Computed values

formula	method	remark	result
non-crystalline Si21.1B12Zn3.3O63.6	r²SCAN+rVV10	a learned potential made the glass	mass density 2.316 g/cm3; Young's modulus 48.905 GPa; average cation coordination number 3.664; average bond length 1.581 Å; formation energy -2.728 eV/atom
non-crystalline Ti3Si2	r²SCAN	a learned potential made the glass	mass density 4.27 g/cm3
amorphous iron-yttrium-boron (76 at.% Fe, 8 at.% Y and 16 at.% B)	r²SCAN	a learned potential made the glass	mass density 6.92 g/cm3
non-crystalline Si18.8Al8.7B8.7O63.8	r²SCAN+rVV10	a learned potential made the glass	mass density 2.222 g/cm3; Young's modulus 56.461 GPa; average cation coordination number 3.800; average bond length 1.609 Å; formation energy -2.891 eV/atom
non-crystalline germanium-silicon-antimony-selenium (30 at.% Ge, 9 at.% Si, 19 at.% Sb and 42 at.% Se)	a learned potential	-	mass density 4.602 g/cm3; number density of atoms 34.373 atoms/nm³; mean number of nearest neighbours per atom 3.047
non-crystalline 76.5SiO₂-23.5Al₂O₃ (mol%)	r²SCAN+rVV10	a learned potential made the glass	mass density 2.330 g/cm3; Young's modulus 74.213 GPa; average cation coordination number 4.059; average bond length 1.673 Å; formation energy -3.010 eV/atom
non-crystalline tin-silicon-tellurium (15 at.% Sn, 46 at.% Si and 39 at.% Te)	r²SCAN+rVV10	a learned potential made the glass	mass density 4.561 g/cm3; Young's modulus 36.190 GPa; mean number of nearest neighbours 3.167; average bond length 2.592 Å; formation energy 0.029 eV/atom
non-crystalline Si22.7Y14.5O54N8.8	r²SCAN+rVV10	a learned potential made the glass	mass density 3.72 g/cm3